Simulation summary

HSE06 predicts that Pm$_6$TcO$_{12}$ (space group R-3, rhombohedral) (remark: 4f levels left out) has a calculated minimum vertical gap between the valence and conduction bands of 1.63 eV.

r2SCAN+U predicts that SrCaMnTiO6 (space group P4mm) has a calculated minimum vertical gap between the valence and conduction bands of 0.71 eV.